formula; case; theory; Bader net atomic charge of the reacting C at the saddle point [e]; Bader net atomic charge of the reacting H at the saddle point [e]
clean tungsten (110) surface; "reaction Mo(cht)(CO)3 → C10H7MoO3* + H* (by C-H scission; Mo(cht)(CO)3 = tricarbonyl(cycloheptatriene)molybdenum), 1.13 nm² cell"; r2SCAN+rVV10; -0.41; -0.14